SiH2CH2CHCH2* → CH2CHCH2* + SiH2* over the Si-terminated (011) facet of PtSi (b < a < c) by optB88-vdW//rev-vdW-DF2 (remark: the same calculation in rev-vdW-DF2 missed its lab check) → Ea from the adsorbed reactant 0.77 eV